RPBE run on Ba-Pd-Ga compound BaPd6Ga4 [P-6m2], (0001) slab, slab: large finished: adsorption energy of O by RPBE = -0.48 eV
DFT-r2SCAN run on Ca3Nb2O8 (calcium niobium oxide) [R-3m] finished: bulk modulus = 94 GPa